## Mo4GaAlC2 (P-6m2)
DFT-r2SCAN results
resistivity times mean free path along worst axis: 30.7 ×10⁻¹⁶ Ω m²